{"formula": "Tl3Ag2CuTe3", "sg": "P-62m", "xc": "r2SCAN+rVV10", "E_form [eV/atom]": -0.19}
{"formula": "AsMnRaSb", "sg": "No. 129", "xc": "DFT (r2SCAN)", "cell volume per atom [Å³ per atom]": 29.5}